Q: What does r2SCAN on r2SCAN+rVV10 geometries give for one H2 molecule in a-Si:H (10% H, H$_{12}$Si$_{108}$ cell) (lowest-energy site in one cell, centered 2.29 Å from the nearest atom of the pristine glass, shortest H–H contact 2.27 Å) (remark: not checked against measurements; a learned potential made the glass)?
A: The energy of solution from the gas phase (negative if energetically favourable) is 0.09 eV.

Q: What does RPBE on r2SCAN geometries give for Cu on C's site in NbC in Fm-3m (remark: not checked against measurements; the ideal crystal is unstable in this method)?
A: The heat of solution of copper (references: bulk Cu, diamond-phase carbon) is 2.47 eV.

Task: estimate the DD-PBE0 on r2SCAN geometries result for an extra Al atom in amorphous La2Si2O7 (charge +3, Fermi level at mid-gap, mean over cells' lowest sites) (remark: not checked against measurements; a learned potential made the glass).
Answer: solution energy relative to a free Al atom -7.15 eV

Task: estimate the r2SCAN on r2SCAN+rVV10 geometries result for one CO2 molecule in phosphosilicate glass with one P to eight Si (modelled as Si32P4O74) (at one cell's lowest site, centred 2.86 Å from the nearest atom of the undisturbed glass, closest contact C to O 2.83 Å) (remark: not checked against measurements; the glass is a bond-switching model).
Answer: energy of solution from the gas phase (negative if energetically favourable) -0.14 eV

Q: What does r²SCAN give for an O$_{i}$ center in platinum dialuminide in Fm$\bar{3}$m, No. 225 (energetically preferred site, O with 2 Al and 1 Pt neighbors, referenced to O$_{2}$ gas) (remark: not checked against measurements; a lower, broken-up form of the interstitial isn't counted)?
A: The dissolution energy neglecting zero-point vibrations is -1.72 eV and the zero-point-corrected energy of solution ΔE$_{sol}$ is -1.69 eV.

Q: What does PBEsol on r2SCAN geometries give for a Ni$_{Ta}$ center in tantalum nitride in P$\bar{6}$m2, No. 187 (chemical potentials bounded by the elemental phases or spontaneous vacancy formation, competing compounds not considered) (remark: not checked against measurements)?
A: The solution energy of Ni under Ta-rich conditions, relative to bulk Ni is 3.43 eV and the solution energy of Ni under N-rich conditions, relative to bulk Ni is 0.76 eV.

Task: estimate the PBEsol on r2SCAN geometries result for Si interstitial in a-Ti$_{42}$Si$_{8}$N$_{50}$ (initially placed in the largest voids and relaxed, averaged over sites) (remark: not checked against measurements; a learned potential made the glass; the glass settled further at some sites).
Answer: solution energy relative to bulk Si 0.16 eV

Q: What does PBE0-D3(BJ) on r2SCAN+rVV10 geometries give for one Ar atom in a-SiOCN (11 at.% H, Si$_{40}$O$_{40}$N$_{18}$C$_{10}$H$_{14}$ supercell) (most stable location in one simulation box, center-to-nearest-atom distance in undisturbed glass: 2.78 Å, shortest contact: Ar···H 2.78 Å) (remark: not checked against measurements; the glass is a bond-switching model)?
A: The energy of solution from the gas phase (negative if energetically favourable) is -0.27 eV.

Task: estimate the r²SCAN result for a Li$_{Rh}$ center in rhodium in Fm$\bar{3}$m, No. 225 (remark: not checked against measurements).
Answer: solution energy of Li relative to bulk Li -0.17 eV

Task: estimate the RPBE on r2SCAN geometries result for a Na$_{Si}$ center in tungsten disilicide in I4/mmm, No. 139 (remark: not checked against measurements; may not be converged with the cell's size).
Answer: E$_{sol}$(Na), μ_Na = E$_{bulk}$(Na), μ_Si = E$_{bulk}$(Si) 3.36 eV

Task: estimate the DD-PBE0 on r2SCAN geometries result for an extra Mg atom in amorphous SiO2 (charge +1, Fermi level at mid-gap, mean over cells' lowest sites) (remark: not checked against measurements; a learned potential made the glass).
Answer: solution energy relative to a free Mg atom -1.52 eV

Task: estimate the r²SCAN result for a Co$_{N}$ center in vanadium nitride in P$\bar{6}$m2, No. 187 (remark: not checked against measurements).
Answer: Co impurity formation energy, referenced to bulk Co and N$_{2}$ 7.85 eV

Q: What does r2SCAN+rVV10 give for one H2 molecule in a-SiBCN (8 at.% H, Si$_{28}$B$_{24}$N$_{54}$C$_{8}$H$_{10}$ supercell) (lowest-energy site in one cell, centered 2.39 Å from the nearest atom of the pristine glass, shortest H–H contact 2.31 Å) (remark: not checked against measurements; the glass is a bond-switching model; for the intact gas, which may also react with the glass)?
A: The energy of solution from the gas phase (negative if energetically favourable) is -0.19 eV and the ZPE correction to the solution energy is 0.07 eV.

Task: estimate the HSE06 on r2SCAN geometries result for Sb interstitial in a-SiO$_{2}$ (charge state +3, E$_{F}$ at midgap, averaged over the lowest-energy site of each cell) (remark: not checked against measurements; a learned potential made the glass).
Answer: solution energy relative to a free Sb atom 4.29 eV

Q: What does PBE0-D3(BJ) on r2SCAN+rVV10 geometries give for one CH4 molecule in organosilicate glass (SiCOH) with CH3/Si = 1 (Si$_{22}$C$_{22}$O$_{33}$H$_{66}$ model) (lowest-energy site in one cell, centered 2.1 Å from the nearest atom of the pristine glass, shortest H–H contact 2.43 Å) (remark: not checked against measurements; the glass is a bond-switching model)?
A: The energy of solution from the gas phase (negative if energetically favourable) is -0.23 eV.

Task: estimate the HSE06 on r2SCAN geometries result for Ru interstitial in hydrogenated amorphous silicon carbonitride (a-SiCN:H, 21 at.% H) (charge state -1, E$_{F}$ at midgap, averaged over the lowest-energy site of each cell) (remark: not checked against measurements; the glass is a bond-switching model; the guest binds to a flaw of the glass in some cells; the glass settled further in some cells).
Answer: solution energy relative to a free Ru atom -5.13 eV

Q: What does r2SCAN on r2SCAN+rVV10 geometries give for one Kr atom in CH$_{2}$-bridged OSG (SiCOH) with CH$_{2}$ at 25% of the bridging sites (modeled as Si$_{32}$C$_{16}$O$_{48}$H$_{32}$) (most stable location in one simulation box, center-to-nearest-atom distance in undisturbed glass: 2.74 Å, shortest contact: Kr···H 2.86 Å) (remark: not checked against measurements; the glass is a bond-switching model)?
A: The energy of solution from the gas phase (negative if energetically favourable) is -0.01 eV.

Task: estimate the DD-PBE0 on r2SCAN geometries result for an added Mg atom in organosilicate glass (SiCOH), methyl-to-silicon ratio 2:3 (charge state +1, E$_{F}$ at midgap, averaged over the lowest-energy site of each cell) (remark: not checked against measurements; the glass is a bond-switching model).
Answer: solution energy relative to a free Mg atom -1.02 eV

Q: What does PBEsol on rescaled r2SCAN geometries give for the V_W–H complex in tungsten mononitride in Pm$\bar{3}$m, No. 221 (H coordination: 3 W, host N off-site, includes vacancy creation, reference states: gaseous H$_{2}$ for H, pure element for removed W) (remark: not checked against measurements)?
A: The dissolution energy neglecting zero-point vibrations is 3.84 eV and the E$_{sol}$ incl. r2SCAN ZPE is 3.90 eV.

Task: estimate the r2SCAN+rVV10 on rescaled r2SCAN geometries result for the V_N–H complex in Ti$_{2}$AlN in P6$_{3}$/mmc, No. 194 (H neighboring 6 Ti, incl. N vacancy formation, μ_H from H$_{2}$(g), μ_N from pure N) (remark: not checked against measurements).
Answer: dissolution energy neglecting zero-point vibrations 4.21 eV and E$_{sol}$ incl. r2SCAN ZPE 4.23 eV

Q: What does RPBE on rescaled r2SCAN geometries give for F trapped at a vacancy of N in ZrN in Fm-3m (F next to 6 Zr, including the vacancy's formation, F taken from HF with release of H2, removed N referred to the pure element) (remark: not checked against measurements)?
A: The dissolution energy neglecting zero-point vibrations is 2.75 eV and the E$_{sol}$ incl. r2SCAN ZPE is 2.68 eV.

Q: What does r²SCAN give for a Br$_{i}$ center in titanium disilicide in Fddd, No. 70 (minimum-energy configuration, Br_Si plus kicked-out Si, Br coordination 5 Ti + 10 Si, off-lattice host Si, μ_Br from HBr (reactant) and H$_{2}$ (product)) (remark: not checked against measurements)?
A: The dissolution energy neglecting zero-point vibrations is 4.48 eV and the zero-point-corrected energy of solution ΔE$_{sol}$ is 4.49 eV.

Task: estimate the PBEsol on rescaled r2SCAN geometries result for a H$_{i}$ center in tantalum in Im$\bar{3}$m, No. 229 (most favorable position, H 4-fold coordinated by Ta, with respect to H in gaseous H$_{2}$).
Answer: dissolution energy neglecting zero-point vibrations -0.51 eV and E$_{sol}$ incl. r2SCAN ZPE -0.40 eV

Q: What does DD-PBE0 on r2SCAN geometries give for Mo interstitial in a-La$_{2}$O$_{3}$ (charge state +4, E$_{F}$ at midgap, averaged over the lowest-energy site of each cell) (remark: not checked against measurements; a learned potential made the glass; the glass settled further in some cells; this method may prefer other sites)?
A: The solution energy relative to a free Mo atom is -5.99 eV.